First-principles data

compound	functional	closest atomic contact across the interface [Å]	interface dipole [eV]
Pmc2$_{1}$ AlGaN$_{2}$(110) [wurtzite (10-10)] with a Pnma Ru$_{4}$Si$_{3}$(001) overlayer, lattice match 2	r²SCAN+rVV10	1.82	0.469